Computed values

## alpha-quartz silicon dioxide [P3₂21, trigonal], 5 GPa
rev-vdW-DF2 results
remark: doubtful: it includes the strain energy of another functional's geometry
relative enthalpy ΔH vs. the P6222 polymorph: -72.38 meV/atom